First-principles data

Formula; Space group; Theory; Refractive index at 589 nm (at 45° from c); Refractive index at 589 nm (at 44° from b); Refractive index at 589 nm (at 7° from a)
InPS4; P-1; r2SCAN+rVV10 shifted to the HSE06 gap; 2.31; 2.56; 2.68